Zr3Cr2Ga3 [P63/mcm] by DFT-PBEsol => theoretical density 7.30 g/cm^3, N(EF) 0.58 per eV per atom